Computed values

- BiAuMgTe₃ (No. 11): SevenNet-0 (machine-learned potential) formation energy -0.37 eV per atom
- Al₅Ti (No. 65): DFT (r2SCAN) formation energy -0.22 eV per atom
- LaY₃Sb₃Bi (No. 71): DFT (PBEsol) formation energy -1.13 eV per atom
- SnCuAg₂Se₄ (No. 82): r2SCAN+D3(BJ) (remark: doubtful: it includes the strain energy of another functional's geometry) formation energy -0.24 eV per atom
- SnAg₂MgTe₂Se₂ (No. 42): DFT (r2SCAN) formation energy -0.47 eV per atom
- CdHgO2 (Pmmn): DFT (LDA) formation energy -1.17 eV per atom
- CuAg₅ (No. 8): DFT (PBEsol) formation energy 0.06 eV per atom
- CrN2 (P-6m2): DFT (PBEsol) formation energy -0.53 eV per atom
- LaAsP (P21/c): r2SCAN+SOC (remark: doubtful: it includes the strain energy of another functional's geometry) formation energy -1.24 eV per atom
- Sr₂OTe (No. 63): SevenNet-l3i5 (machine-learned potential) formation energy -2.20 eV per atom
- W₄Mo₂TaNb₂ (No. 12): r2SCAN+D3(BJ) (remark: doubtful: it includes the strain energy of another functional's geometry) formation energy -0.08 eV per atom
- HgCdZn₂Te₂Se₂ (No. 5): DFT (PBEsol) formation energy -0.41 eV per atom
- TaNb3Co4P4 (Pm): SevenNet-l3i5 (machine-learned potential) formation energy -0.90 eV per atom
- V₂CaB₆ (No. 71): DFT (PBEsol) formation energy -0.60 eV per atom
- Ni₃CoYb₂Si₄ (No. 21): hybrid DFT (HSE06) (remark: doubtful: it includes the strain energy of another functional's geometry) formation energy -0.62 eV per atom
- Au₄Ag₄Li₃ (No. 8): DFT (PBEsol) formation energy -0.28 eV per atom